Calculated properties

| Formula | System | Method | no. of unpaired electrons for defect charge 0 | no. of unpaired electrons for defect charge -1 | no. of unpaired electrons for defect charge -2 |
|---|---|---|---|---|---|
| monoclinic HfO$_2$ | Cd-for-Hf substitution | r²SCAN | 0.0 | 1 | 0.0 |